Computed values

Crystal  Symmetry  Case  Method  Result
V6SiC3  P21/m  neutral vanadium-on-Si antisite, 40-atom cell, μi = μi(pure element)  PBEsol  formation energy 2.43 eV
SrScAgSSe2  Cmcm  -  PBEsol  formation energy -1.47 eV per atom